Simulation summary

The reaction Ru(tmm)(CO)3 → Ru(tmm)(CO)2* + CO* (Ru(tmm)(CO)3 = tricarbonyl(trimethylenemethane)ruthenium) at a full inhibitor layer of butanethiol (bound by BuSH → C4H9* + S* + ½ H2; 2.7 per nm²) on clean W(110) (1.48 nm² supercell) was studied in r²SCAN+rVV10 (remark: the inhibitors move aside, over an unknown barrier), where its Bader partial charge on the reacting W atom in the transition-state structure equals 0.49 e, its Bader partial charge on the reacting Ru atom in the transition-state structure equals 0.82 e and its Bader partial charge on the reacting C atom in the transition-state structure equals 0.20 e.